* a-HfO2 slab with 6.7 surface OH per nm², reaction O-H* + HfCp2Cl2 → O-Hf(C5H5)2Cl* + HCl (HfCp2Cl2 = dichlorobis(cyclopentadienyl)hafnium) at a full inhibitor layer of bis(dimethylamino)dimethylsilane (bound by SiMe2(NMe2)2 + H* → SiC4H12N* + C2H7N; 1.7 per nm²), less one molecule per cell,, 1.19 nm² cell, gas at 10 Pa: transition-state theory on HSE06-D3(BJ)//r2SCAN+rVV10 (remark: not checked against measurements; from a constrained structure, not a true saddle; one patch of a glass that a learned potential made; with estimated vibrations) log10 of the net rate per site in s⁻¹ at 150 °C, for this reaction in the absence of competing ones -4.0, log10 of the net rate per site in s⁻¹ at 250 °C, for this reaction in the absence of competing ones -0.7, log10 of the net rate per site in s⁻¹ at 350 °C, for this reaction in the absence of competing ones 0.1